Computed values

Calculations on Au2 Bi1 Ni6 Sb1 Sn4 (P1) with DFT (r2SCAN) yield an average nearest-neighbor distance around Bi (CN = 5) of 2.700 Å.

Calculations on Bi3 O6 Sb1 (Pc) with DFT (PBEsol) yield an average nearest-neighbor distance around Bi (CN = 5) of 2.329 Å and an average nearest-neighbor distance around Sb (CN = 5) of 2.217 Å.

Calculations on As4 Bi1 Sb3 Se4 (Cm) with r2SCAN+D3(BJ) yield an average nearest-neighbor distance around Bi (CN = 5) of 2.879 Å and an average nearest-neighbor distance around Sb (CN = 5) of 2.857 Å.